Calculated properties

r2SCAN with HSE06 band edges gives Er on Si's site in zinc-blende GeSi in F-43m (remark: this method missed its lab check) a q_max (stable charge states) of 1 e and a minimum stable charge q_min of -1 e.
HSE06 hybrid DFT gives a phosphorus interstitial in rhombohedral Sb2Te3 (remark: a lower state may be missing; this method missed its lab check) a q_max (stable charge states) of 0.00 e and a minimum stable charge q_min of -1 e.
DD-RSH-CAM predicts that a carbon substitutional on arsenic in ordered In0.75Al0.25As in P-43m (an ordered alloy) (remark: this method missed its lab check) has a q_max (stable charge states) of 0.00 e and a minimum stable charge q_min of -1 e.
HSE06 hybrid DFT gives substitutional I on the Se site in freestanding 1T-PtSe2 monolayer an upper end of the range of stable charges of 1 e and a most negative thermodynamically stable charge of -1 e.
r2SCAN with HSE06 band edges gives La on Y's site in YAl3N4 in Cm (an ordered alloy) a q_max (stable charge states) of 1 e and a minimum stable charge q_min of 0.00 e.
r2SCAN with HSE06 band edges gives a hafnium substitutional on gallium in zinc indium gallium oxide (ZnInGaO4) in R3m (remark: a further charge may be stable; this method missed its lab check) a q_max (stable charge states) of 1 e and a minimum stable charge q_min of 0.00 e.
HSE06 hybrid DFT predicts that a copper substitutional on boron in zinc-blende BP in F-43m (remark: this method missed its lab check) has a q_max (stable charge states) of 1 e and a minimum stable charge q_min of -2 e.
HSE06 hybrid DFT gives a boron interstitial in zinc-blende InP in F-43m (remark: a lower state may be missing; this method missed its lab check) a q_max (stable charge states) of 3 e and a minimum stable charge q_min of 0.00 e.
DD-RSH-CAM predicts that W on Al's site in wurtzite AlN in P63mc has a q_max (stable charge states) of 3 e and a minimum stable charge q_min of -2 e.
DD-RSH-CAM gives Sr on Cu's site in Cu2O in Pn-3m (remark: a further charge may be stable; this method missed its lab check) a q_max (stable charge states) of 1 e and a minimum stable charge q_min of 0.00 e.
HSE06 hybrid DFT predicts that a nitrogen interstitial in rhombohedral InSe (remark: a lower state may be missing; a charge may not be stable; this method missed its lab check) has a q_max (stable charge states) of 1 e.
DD-RSH-CAM predicts that a phosphorus substitutional on tellurium in alpha-TeO2 in P41212 (remark: this method missed its lab check) has a q_max (stable charge states) of 1 e and a minimum stable charge q_min of -1 e.
r2SCAN with HSE06 band edges gives Ge on Ga's site in alpha-Ga2O3 in R-3c (remark: this method missed its lab check) a q_max (stable charge states) of 1 e and a minimum stable charge q_min of 0.00 e.
r2SCAN with HSE06 band edges predicts that an antimony substitutional on dysprosium in dysprosium oxide (Dy2O3) in Ia-3 (on the 8a site with 6 O neighbours at a mean 2.28 Å) has a q_max (stable charge states) of 2 e and a minimum stable charge q_min of -2 e.
HSE06 hybrid DFT gives an indium substitutional on silicon in α-Si3N4 (on the 6c site with 4 N neighbours at a mean 1.74 Å) (remark: not checked against measurements) a q_max (stable charge states) of 1 e.
DD-RSH-CAM predicts that Ga on Si's site in GeSi3 in P-4m2 (an ordered alloy, on the 2g site with 2 Si + 2 Ge neighbours at a mean 2.38 Å) (remark: this method missed its lab check) has a q_max (stable charge states) of 0.00 e and a minimum stable charge q_min of -1 e.